First-principles data

DFT-PBEsol run on tetragonal Si2W (#139), (1 1 0)-oriented surface, thickness t = 11.4 Å finished: computed E_gap = 0.00 eV [observed: Si2W (hexagonal, P6222): band gap 0.4 eV (film, resistivity vs temperature)]
PBE0@PBE run on low cristobalite (O2Si), (1 0 0)-oriented surface, thickness t = 12.7 Å finished: computed E_gap = 5.04 eV [observed: bulk O2Si (hexagonal, P3121): band gap 8.9 eV (direct)]
DFT-HSE06 run on β-N4Si3 finished: computed E_gap = 5.78 eV [observed: N4Si3 (amorphous): band gap 5.0 eV (approximate value)]
DFT-r2SCAN run on BiSbSe3 (Pnma), (100) surface, 5.8 Å film finished: computed E_gap = 1.17 eV
DFT-HSE06 run on Al2InN4Sc (#6) finished: computed E_gap = 3.28 eV
DFT (LDA) run on Hf2S6Ti (#12) finished: computed E_gap = 0.36 eV
HSE03 run on Al2Si2Sr, (11-20) thin film, ≈8-Å-thick layer with the outermost Sr substituted by Y, indices in the ordered crystal's lattice basis finished: computed E_gap = 0.00 eV
DFT-PBE run on AlN4PSc2Y2 (#44), (0 1 0)-oriented surface, thickness t = 4.5 Å finished: computed E_gap = 0.00 eV